amorphous gallium zinc oxide with an atomic Ga:Zn ratio of 1:5, O atom (neighbours Ga at 1.83 Å (which has 4 O), Zn at 1.91 Å (4 O), Zn at 1.94 Å (4 O)), quenched structure 5, no defects, broadening of 1 eV, energy axis shifted so the ZnO peak matches experiment | LAK with a full core hole on r2SCAN geometries (remark: not checked against measurements; a learned potential made the glass) | oxygen K-edge photoabsorption cross section at peak 1 of 3 0.80 Mb | O K-edge absorption cross section at the 2nd of 3 peaks 0.96 Mb | O K-edge XAS peak height (absolute cross section, 3rd of 3 peaks) 0.51 Mb
amorphous gallium zinc oxide with an atomic Ga:Zn ratio of 1:1, O atom (neighbours Zn at 1.89 Å (which has 4 O), Zn at 1.91 Å (4 O), Zn at 2.01 Å (4 O), Zn at 2.03 Å (4 O)), quenched structure 3, no defects, broadening of 1 eV, energy axis shifted so the ZnO peak matches experiment | LAK with a full core hole on r2SCAN geometries (remark: not checked against measurements; a learned potential made the glass) | oxygen K-edge photoabsorption cross section at peak 1 of 2 0.71 Mb | O K-edge absorption cross section at the 2nd of 2 peaks 1.08 Mb
low-density a-InGaZnO<sub>4</sub> (ρ = 4.75 g/cm³), O atom (neighbours Ga at 1.82 Å (which has 4 O), Zn at 1.88 Å (3 O), In at 2.54 Å (4 O); 3.37 Å from the defect) at an O vacancy (charge 0; the missing O was bonded to 2 In and 1 Ga; nearest metals In at 1.5 Å, Ga at 1.9 Å, Zn at 3.0 Å, In at 3.1 Å and Ga at 3.4 Å), broadened by 1 eV, energy scale aligned to the experimental peak of ZnO | r2SCAN with half a core hole (remark: not checked against measurements; a learned potential made the glass; includes a lasting rearrangement of the glass) | oxygen K-edge photoabsorption cross section at peak 1 of 3 1.56 Mb | O K-edge absorption cross section at the 2nd of 3 peaks 0.54 Mb | O K-edge XAS peak height (absolute cross section, 3rd of 3 peaks) 0.66 Mb
amorphous indium gallium oxide with an atomic In:Ga ratio of 2:1, O atom (neighbours Ga at 1.91 Å (which has 6 O), In at 2.06 Å (5 O), In at 2.12 Å (6 O)), quenched structure 5, no defects, broadening of 1 eV, energy axis shifted so the ZnO peak matches experiment | r2SCAN with half a core hole (remark: not checked against measurements; a learned potential made the glass) | oxygen K-edge photoabsorption cross section at peak 1 of 4 0.69 Mb | O K-edge absorption cross section at the 2nd of 4 peaks 0.85 Mb | O K-edge XAS peak height (absolute cross section, 3rd of 4 peaks) 0.96 Mb | σ<sub>peak</sub> (O K-edge, peak 4 of 4) 0.87 Mb
amorphous indium gallium oxide with an atomic In:Ga ratio of 1:5, O atom (neighbours Ga at 1.86 Å (which has 4 O), Ga at 1.90 Å (5 O), Ga at 1.90 Å (5 O)), quenched structure 6, no defects, broadening of 1 eV, energy axis shifted so the ZnO peak matches experiment | r2SCAN with a full core hole (remark: not checked against measurements; a learned potential made the glass) | oxygen K-edge photoabsorption cross section at peak 1 of 2 0.99 Mb | O K-edge absorption cross section at the 2nd of 2 peaks 1.39 Mb
amorphous In-Ga-Zn oxide (In:Ga:Zn = 2:1:3), O atom (neighbours Zn at 1.95 Å (which has 4 O), In at 2.12 Å (6 O), In at 2.22 Å (6 O), Zn at 2.26 Å (6 O)), defect-free, quenched sample 3, 1 eV broadening, energy scale calibrated to ZnO's measured peak | r2SCAN with a full core hole (remark: not checked against measurements; a learned potential made the glass) | oxygen K-edge photoabsorption cross section at peak 1 of 3 0.99 Mb | O K-edge absorption cross section at the 2nd of 3 peaks 0.74 Mb | O K-edge XAS peak height (absolute cross section, 3rd of 3 peaks) 0.35 Mb
amorphous indium zinc oxide with an atomic In:Zn ratio of 1:5, O atom (neighbours Zn at 1.95 Å (which has 4 O), Zn at 2.01 Å (4 O), Zn at 2.01 Å (4 O), In at 2.19 Å (5 O)), quenched structure 2, no defects, broadening of 1 eV, energy axis shifted so the ZnO peak matches experiment | r2SCAN with a full core hole (remark: not checked against measurements; a learned potential made the glass) | oxygen K-edge photoabsorption cross section at peak 1 of 4 0.97 Mb | O K-edge absorption cross section at the 2nd of 4 peaks 0.89 Mb | O K-edge XAS peak height (absolute cross section, 3rd of 4 peaks) 0.50 Mb | σ<sub>peak</sub> (O K-edge, peak 4 of 4) 0.44 Mb
amorphous multicomponent oxide with In, Ga and Zn cations in a mole ratio of 1:1:2, O atom (neighbours Zn at 1.91 Å (which has 4 O), Zn at 2.02 Å (4 O), Zn at 2.03 Å (4 O), In at 2.19 Å (5 O)), quenched structure 8, no defects, broadening of 1 eV, energy axis shifted so the ZnO peak matches experiment | LAK with a full core hole on r2SCAN geometries (remark: not checked against measurements; a learned potential made the glass) | oxygen K-edge photoabsorption cross section at peak 1 of 3 0.97 Mb | O K-edge absorption cross section at the 2nd of 3 peaks 1.04 Mb | O K-edge XAS peak height (absolute cross section, 3rd of 3 peaks) 0.82 Mb
amorphous In-Ga-Zn oxide (In:Ga:Zn = 1:4:1), O atom (neighbours Ga at 1.86 Å (which has 5 O), Ga at 1.87 Å (5 O), Ga at 1.94 Å (5 O); 2.64 Å from the defect) at an O vacancy (charge 0; the missing O was bonded to 1 In, 1 Ga and 1 Zn; nearest metals In at 2.3 Å, Zn at 2.3 Å, Ga at 2.6 Å, Ga at 2.6 Å and Zn at 3.2 Å), 1 eV broadening, energy scale calibrated to ZnO's measured peak | r2SCAN with a full core hole (remark: not checked against measurements; a learned potential made the glass; it may ionize in a larger cell; includes a lasting rearrangement of the glass) | oxygen K-edge photoabsorption cross section at peak 1 of 3 1.25 Mb | O K-edge absorption cross section at the 2nd of 3 peaks 0.55 Mb | O K-edge XAS peak height (absolute cross section, 3rd of 3 peaks) 1.14 Mb
amorphous indium zinc oxide with an atomic In:Zn ratio of 1:2, O atom (of a hydroxyl; neighbours Zn at 1.96 Å (which has 5 O), Zn at 2.02 Å (4 O), Zn at 2.03 Å (4 O); H at 0.968 Å; 0.97 Å from the defect) at interstitial H (charge +1; as a hydroxyl; nearest metals Zn at 2.5 Å, Zn at 2.6 Å, Zn at 2.6 Å, Zn at 2.7 Å and Zn at 2.9 Å), broadened by 1 eV, energy scale aligned to the experimental peak of ZnO | r2SCAN with a full core hole (remark: not checked against measurements; a learned potential made the glass) | oxygen K-edge photoabsorption cross section at peak 1 of 4 1.10 Mb | O K-edge absorption cross section at the 2nd of 4 peaks 1.18 Mb | O K-edge XAS peak height (absolute cross section, 3rd of 4 peaks) 0.62 Mb | σ<sub>peak</sub> (O K-edge, peak 4 of 4) 0.52 Mb
amorphous multicomponent oxide with In, Ga and Zn cations in a mole ratio of 2:3:1, O atom (neighbours Ga at 1.84 Å (which has 4 O), Ga at 1.89 Å (5 O), Zn at 1.94 Å (4 O)), quenched structure 3, no defects, broadening of 1 eV, energy axis shifted so the ZnO peak matches experiment | LAK with a full core hole on r2SCAN geometries (remark: not checked against measurements; a learned potential made the glass) | oxygen K-edge photoabsorption cross section at peak 1 of 2 1.55 Mb | O K-edge absorption cross section at the 2nd of 2 peaks 0.42 Mb
amorphous multicomponent oxide with In, Ga and Zn cations in a mole ratio of 1:3:6, O atom (neighbours Zn at 1.98 Å (which has 4 O), Zn at 2.03 Å (5 O), Zn at 2.05 Å (4 O), In at 2.18 Å (5 O)), quenched structure 8, no defects, broadening of 1 eV, energy axis shifted so the ZnO peak matches experiment | r2SCAN with half a core hole (remark: not checked against measurements; a learned potential made the glass) | oxygen K-edge photoabsorption cross section at peak 1 of 3 1.22 Mb | O K-edge absorption cross section at the 2nd of 3 peaks 0.92 Mb | O K-edge XAS peak height (absolute cross section, 3rd of 3 peaks) 0.45 Mb
amorphous Ga2O3, O atom (neighbours Ga at 1.83 Å (which has 4 O), Ga at 1.85 Å (4 O), Ga at 2.01 Å (5 O)), defect-free, quenched sample 8, 1 eV broadening, energy scale calibrated to ZnO's measured peak | r2SCAN with half a core hole (remark: not checked against measurements; a learned potential made the glass) | oxygen K-edge photoabsorption cross section at peak 1 of 2 1.37 Mb | O K-edge absorption cross section at the 2nd of 2 peaks 1.13 Mb
amorphous In-Zn oxide (In:Zn = 1:3), O atom (neighbours Zn at 1.94 Å (which has 4 O), Zn at 1.96 Å (4 O), Zn at 2.01 Å (4 O), Zn at 2.01 Å (3 O); 2.4 Å from the defect) at an O vacancy (charge 0; the missing O was bonded to 2 In and 1 Zn; nearest metals Zn at 1.2 Å, In at 1.9 Å, In at 2.1 Å, Zn at 3.2 Å and Zn at 3.4 Å), 1 eV broadening, energy scale calibrated to ZnO's measured peak | LAK with a full core hole on r2SCAN geometries (remark: not checked against measurements; a learned potential made the glass) | oxygen K-edge photoabsorption cross section at peak 1 of 4 1.17 Mb | O K-edge absorption cross section at the 2nd of 4 peaks 0.67 Mb | O K-edge XAS peak height (absolute cross section, 3rd of 4 peaks) 0.53 Mb | σ<sub>peak</sub> (O K-edge, peak 4 of 4) 0.45 Mb
amorphous In-Ga-Zn oxide (In:Ga:Zn = 4:1:1), O atom (neighbours Ga at 1.88 Å (which has 4 O), Zn at 1.98 Å (4 O), In at 2.12 Å (6 O)), defect-free, quenched sample 7, 1 eV broadening, energy scale calibrated to ZnO's measured peak | r2SCAN with half a core hole (remark: not checked against measurements; a learned potential made the glass) | oxygen K-edge photoabsorption cross section at peak 1 of 4 0.90 Mb | O K-edge absorption cross section at the 2nd of 4 peaks 1.21 Mb | O K-edge XAS peak height (absolute cross section, 3rd of 4 peaks) 0.47 Mb | σ<sub>peak</sub> (O K-edge, peak 4 of 4) 0.46 Mb
amorphous gallium zinc oxide with an atomic Ga:Zn ratio of 1:2, O atom (neighbours Zn at 1.85 Å (which has 3 O), Ga at 1.87 Å (4 O), Ga at 1.91 Å (4 O); 1.99 Å from the defect) at an O vacancy (charge +2; the missing O was bonded to 1 Ga and 2 Zn; nearest metals Zn at 1.8 Å, Ga at 1.9 Å, Zn at 2.2 Å, Ga at 3.1 Å and Zn at 3.4 Å), broadened by 1 eV, energy scale aligned to the experimental peak of ZnO | r2SCAN with half a core hole (remark: not checked against measurements; a learned potential made the glass; includes a lasting rearrangement of the glass) | oxygen K-edge photoabsorption cross section at peak 1 of 2 0.79 Mb | O K-edge absorption cross section at the 2nd of 2 peaks 1.22 Mb
amorphous multicomponent oxide with In, Ga and Zn cations in a mole ratio of 1:2:1, O atom (neighbours Ga at 1.83 Å (which has 4 O), Zn at 1.97 Å (5 O), In at 2.05 Å (5 O); 3.6 Å from the defect) at an O vacancy (charge 0; the missing O was bonded to 2 Ga and 2 Zn; nearest metals Ga at 1.3 Å, Zn at 1.8 Å, Zn at 2.0 Å, Ga at 2.4 Å and Ga at 3.2 Å), broadened by 1 eV, energy scale aligned to the experimental peak of ZnO | LAK with a full core hole on r2SCAN geometries (remark: not checked against measurements; a learned potential made the glass; includes a lasting rearrangement of the glass) | oxygen K-edge photoabsorption cross section at peak 1 of 4 1.09 Mb | O K-edge absorption cross section at the 2nd of 4 peaks 0.90 Mb | O K-edge XAS peak height (absolute cross section, 3rd of 4 peaks) 0.48 Mb | σ<sub>peak</sub> (O K-edge, peak 4 of 4) 0.38 Mb
amorphous In-Ga oxide (In:Ga = 1:2), O atom (neighbours Ga at 1.85 Å (which has 4 O), Ga at 1.90 Å (5 O), In at 2.11 Å (5 O); 2.6 Å from the defect) at an O vacancy (charge +2; the missing O was bonded to 3 Ga; nearest metals Ga at 1.8 Å, Ga at 2.1 Å, Ga at 2.8 Å, In at 3.1 Å and Ga at 3.5 Å), 1 eV broadening, energy scale calibrated to ZnO's measured peak | r2SCAN with half a core hole (remark: not checked against measurements; a learned potential made the glass) | oxygen K-edge photoabsorption cross section at peak 1 of 2 1.46 Mb | O K-edge absorption cross section at the 2nd of 2 peaks 0.85 Mb
amorphous indium gallium oxide with an atomic In:Ga ratio of 3:1, O atom (of a hydroxyl; neighbours In at 2.19 Å (which has 6 O), In at 2.24 Å (6 O), In at 2.48 Å (6 O); H at 0.979 Å; 0.98 Å from the defect) at interstitial H (charge +1; as a hydroxyl; nearest metals In at 2.5 Å, In at 2.7 Å, In at 2.9 Å, In at 3.0 Å and In at 3.1 Å), broadened by 1 eV, energy scale aligned to the experimental peak of ZnO | r2SCAN with a full core hole (remark: not checked against measurements; a learned potential made the glass) | oxygen K-edge photoabsorption cross section at peak 1 of 3 1.31 Mb | O K-edge absorption cross section at the 2nd of 3 peaks 0.71 Mb | O K-edge XAS peak height (absolute cross section, 3rd of 3 peaks) 0.77 Mb
amorphous gallium zinc oxide with an atomic Ga:Zn ratio of 5:1, O atom (neighbours Ga at 1.85 Å (which has 5 O), Ga at 1.86 Å (5 O), Zn at 1.99 Å (4 O)), quenched structure 1, no defects, broadening of 1 eV, energy axis shifted so the ZnO peak matches experiment | r2SCAN with half a core hole (remark: not checked against measurements; a learned potential made the glass) | oxygen K-edge photoabsorption cross section at peak 1 of 3 0.91 Mb | O K-edge absorption cross section at the 2nd of 3 peaks 1.14 Mb | O K-edge XAS peak height (absolute cross section, 3rd of 3 peaks) 0.62 Mb
amorphous indium zinc oxide with an atomic In:Zn ratio of 1:1, O atom (neighbours Zn at 1.93 Å (which has 4 O), Zn at 1.95 Å (4 O), Zn at 1.98 Å (4 O), In at 2.29 Å (6 O)), quenched structure 5, no defects, broadening of 1 eV, energy axis shifted so the ZnO peak matches experiment | r2SCAN with a full core hole (remark: not checked against measurements; a learned potential made the glass) | oxygen K-edge photoabsorption cross section at peak 1 of 4 0.87 Mb | O K-edge absorption cross section at the 2nd of 4 peaks 1.03 Mb | O K-edge XAS peak height (absolute cross section, 3rd of 4 peaks) 0.60 Mb | σ<sub>peak</sub> (O K-edge, peak 4 of 4) 0.43 Mb
amorphous multicomponent oxide with In, Ga and Zn cations in a mole ratio of 3:2:1, O atom (neighbours Ga at 1.89 Å (which has 4 O), In at 2.22 Å (6 O), Zn at 2.25 Å (5 O), In at 2.46 Å (6 O), In at 2.54 Å (4 O); 3.01 Å from the defect) at an O vacancy (charge 0; the missing O was bonded to 1 In, 1 Ga and 1 Zn; nearest metals In at 1.8 Å, Ga at 2.5 Å, Zn at 2.6 Å, Zn at 2.7 Å and In at 3.3 Å), broadened by 1 eV, energy scale aligned to the experimental peak of ZnO | LAK with a full core hole on r2SCAN geometries (remark: not checked against measurements; a learned potential made the glass; it may ionize in a larger cell) | oxygen K-edge photoabsorption cross section at peak 1 of 4 0.77 Mb | O K-edge absorption cross section at the 2nd of 4 peaks 0.85 Mb | O K-edge XAS peak height (absolute cross section, 3rd of 4 peaks) 0.75 Mb | σ<sub>peak</sub> (O K-edge, peak 4 of 4) 0.54 Mb
amorphous In-Zn oxide (In:Zn = 2:1), O atom (neighbours In at 2.04 Å (which has 6 O), In at 2.05 Å (5 O), In at 2.11 Å (5 O)), defect-free, quenched sample 8, 1 eV broadening, energy scale calibrated to ZnO's measured peak | r2SCAN with half a core hole (remark: not checked against measurements; a learned potential made the glass) | oxygen K-edge photoabsorption cross section at peak 1 of 2 0.68 Mb | O K-edge absorption cross section at the 2nd of 2 peaks 1.09 Mb
amorphous gallium zinc oxide with an atomic Ga:Zn ratio of 2:1, O atom (neighbours Ga at 1.86 Å (which has 4 O), Ga at 1.88 Å (4 O), Zn at 1.95 Å (4 O); 2.94 Å from the defect) at an O vacancy (charge +2; the missing O was bonded to 2 Ga and 1 Zn; nearest metals Ga at 2.3 Å, Ga at 2.5 Å, Ga at 2.6 Å, Zn at 3.1 Å and Ga at 3.4 Å), broadened by 1 eV, energy scale aligned to the experimental peak of ZnO | r2SCAN with a full core hole (remark: not checked against measurements; a learned potential made the glass) | oxygen K-edge photoabsorption cross section at peak 1 of 3 1.01 Mb | O K-edge absorption cross section at the 2nd of 3 peaks 0.83 Mb | O K-edge XAS peak height (absolute cross section, 3rd of 3 peaks) 1.00 Mb
amorphous In-Ga-Zn oxide (In:Ga:Zn = 10:1:1), O atom (neighbours Ga at 1.81 Å (which has 4 O), Zn at 1.88 Å (4 O), In at 2.15 Å (5 O); 3.6 Å from the defect) at an O vacancy (charge 0; the missing O was bonded to 2 In and 1 Ga; nearest metals In at 1.7 Å, Ga at 1.8 Å, In at 2.6 Å, Zn at 3.7 Å and Ga at 3.8 Å), 1 eV broadening, energy scale calibrated to ZnO's measured peak | r2SCAN with half a core hole (remark: not checked against measurements; a learned potential made the glass) | oxygen K-edge photoabsorption cross section at peak 1 of 2 1.10 Mb | O K-edge absorption cross section at the 2nd of 2 peaks 0.90 Mb
amorphous multicomponent oxide with In, Ga and Zn cations in a mole ratio of 3:1:1, O atom (neighbours In at 2.12 Å (which has 5 O), In at 2.15 Å (5 O), In at 2.18 Å (6 O), In at 2.36 Å (6 O)), quenched structure 5, no defects, broadening of 1 eV, energy axis shifted so the ZnO peak matches experiment | r2SCAN with a full core hole (remark: not checked against measurements; a learned potential made the glass) | oxygen K-edge photoabsorption cross section at peak 1 of 3 1.19 Mb | O K-edge absorption cross section at the 2nd of 3 peaks 0.72 Mb | O K-edge XAS peak height (absolute cross section, 3rd of 3 peaks) 0.37 Mb